C10H10O2 [P-1, triclinic] was studied in r2SCAN+rVV10, where its single-crystal elastic constant C45 equals 1.5 GPa, its single-crystal elastic constant C46 equals -0.1 GPa and its single-crystal elastic constant C56 equals -2.3 GPa.
Within HSE, Tl3Cu2PaS6 [C2/m, monoclinic] is found to have a calculated energy band gap of 0.45 eV.
Within r²SCAN, Ca4ZnGa3 [Pmm2, orthorhombic] is found to have a ρλ along the worst axis of 71.0 ×10⁻¹⁶ Ω m².
BaAu2 [I4_1/amd, tetragonal] was studied in r²SCAN, where its interband contribution to ε2 at 3 eV equals 5.4 and its interband contribution to ε2 at 5 eV equals 4.9.
Within r²SCAN, ScAg8 [I4/mmm, tetragonal] is found to have an unscreened plasma energy of the conduction electrons of 5.03 eV, a lowest principal unscreened plasma frequency of 4.84 eV, a lowest plasmon excitation energy of 8.26 eV, a localised surface plasmon Q factor (−ε1/ε2) for 633 nm light of 0.97, a total solar absorptance of an opaque surface of 29 % and a visible light transmittance of a 10 nm film of 36 %.
Sc(SeO3)Br [Pnma, orthorhombic] was studied in HSE, where its calculated energy band gap equals 4.82 eV.
Ba2Mg(PO4)2 [P21/c] was studied in r²SCAN, where its formation energy equals -3.06 eV/atom.
Sc7Ni2S2 [Imm2, orthorhombic] was studied in r²SCAN, where its main component Vzz of the EFG tensor at Ni equals 5.31 ×10²¹ V/m², its asymmetry parameter of the electric field gradient at Ni equals 0.70, its modulus of the nickel nuclear quadrupole coupling e²Qq/h equals 20.8 MHz and its highest zero-field quadrupole resonance frequency of the Ni nuclei equals 11.2 MHz.
Sr2Pd5Au12 [R-3m, rhombohedral] was studied in r²SCAN, where its unscreened plasma energy of the conduction electrons equals 4.26 eV, its lowest principal unscreened plasma frequency equals 3.85 eV, its localised surface plasmon Q factor (−ε1/ε2) for 633 nm light equals 0.20, its total solar absorptance of an opaque surface equals 40 %, its visible light transmittance of a 10 nm film equals 29 % and its hyperbolic window width equals 0.00 eV.
InSbTe4 [C2/m, monoclinic] was studied in r2SCAN+rVV10, where its single-crystal elastic constant C46 equals -8.6 GPa.
TaPd5Pt2 [Pbam] was studied in r²SCAN, where its volume equals 15.2 Å³ per atom.
Hf3MoRu2 [P4/mmm, tetragonal] was studied in r²SCAN, where its calculated Eg (with SOC) equals 0.00 eV.